Compound & Space group & Method & Result \\
\hline
HgSbP & R3m, no. 160 & DFT-PBEsol & G_H 8.45 GPa; Young's modulus E in the Hill approximation 22.91 GPa; C11 59.03 GPa; C12 30.56 GPa; C13 18.61 GPa; C33 22.47 GPa \\
SrGeV₂O₈ & C2/m, no. 12 & mBEEF & ΔH_f -2.60 eV atom⁻¹ \\
Hf₂Pd & I4/mmm, no. 139 & DFT-r2SCAN & C13 123.9 GPa; C33 164.2 GPa; C44 73.86 GPa; ν_VRH 0.324; isotropic aggregate V_P 4.086 km/s; shear sound speed (polycrystalline) 2.086 km/s \\
Zn₅S₂Te₃ & I4̄m2, no. 119 & DFT-r2SCAN & volume per atom 24.7 Å³/atom \\